compound, space group, case, functional, remark, result
ordered MoSe₁.₅Te₀.₅, P3m1, -, PBE+D3(BJ), doubtful, average high-frequency dielectric constant 15.60; polarization-averaged long-wavelength refractive index 3.950
InAuO, Cmme, 15 GPa, DFT-PBEsol, -, V/N 15.5 A^3/atom
rock-salt gallium monoarsenide, -, -, DFT-PBE, -, density of states N(E) averaged over approximately EF ± 0.2 eV 0.577 states/eV per atom; average vF 9.322 10⁵ m/s
ordered Al₀.₇₅In₀.₂₅N, Pm3̄m, 9 GPa, DFT (r2SCAN), doubtful, orientationally averaged effective hole mass (harmonic average) 0.409 mₑ